Calculated properties

Task: estimate the r2SCAN result for InSb:Te (F-43m, N_Te = 9.0×10²⁰ cm⁻³, 6.25% of Sb sites) (periodically repeated neutral dopants, r2SCAN+rVV10 lattice constants of the pristine host, site symmetry -43m) (remark: not checked against measurements).
Answer: mean nearest-neighbor distance of Te 2.927 Å, displacement of Te from the lattice site 0.00 Å and mean nearest-neighbor distance of the replaced atom in the undoped host 2.824 Å